Simulation summary

Task: estimate the PET-OMAD-S (machine-learned potential) result for Sc4S3N (Pm-3m) (remark: doubtful: the cell and its end members may not have kept one structure).
Answer: energy of mixing from ScS and ScN in the Fm-3m structure 200.3 meV/atom